DFT results

At the DFT (PBEsol) level, MnCoF4 (space group Cmmm) (-1.6% uniaxial strain parallel to [100]) shows a first-shell F bond distance (max.) of 2.094 Å and an average lateral strain of 0.388 %.
According to DFT (PBE), β-BiF3 has a first-shell F bond distance (max.) of 3.005 Å.
At the rev-vdW-DF2 level, GeF2 (space group P212121) shows a first-shell F bond distance (max.) of 1.922 Å.
At the PBE+D3(BJ) level, SbAsF6 (space group Pm) (+3.6% shear strain between [100] and [010]) (remark: doubtful) shows a first-shell F bond distance (max.) of 2.007 Å.
According to DFT (PBEsol), NaCoZr2F11 (space group C2/m) (+2% uniaxial strain parallel to [010]) has a first-shell F bond distance (max.) of 2.506 Å and an average lateral strain of -0.304 %.
At the DFT (PBEsol) level, ferruccite (NaBF4) shows a first-shell F bond distance (max.) of 1.406 Å.
According to DFT (PBEsol), Sr2CaF6 (space group Immm) (+2.4% biaxial strain in the (001) plane) has a first-shell F bond distance (max.) of 3.080 Å and an out-of-plane strain normal to (001) of -1.975 %.
According to DFT (PBE), Na2LiAg2F5 (space group Imm2) has a first-shell F bond distance (max.) of 2.494 Å.
According to PBE+D3(BJ), Ag5F3I2 (space group Immm) (1.5 GPa) has a first-shell F bond distance (max.) of 2.678 Å and a volume change of -2.664 %.
According to DFT (PBEsol), α-PbF2 (space group Pnma) (ε_biax = +3.6% in the (001) plane) (remark: doubtful) has a first-shell F bond distance (max.) of 2.642 Å.
According to PBE+D3(BJ), HfF2I2 (space group Cmmm) (+1.6% uniaxial strain along [100]) has a first-shell F bond distance (max.) of 2.104 Å and an average lateral strain of -0.138 %.
At the DFT (LDA) level, LiFeF3 (space group Cmc21) shows a first-shell F bond distance (max.) of 2.062 Å.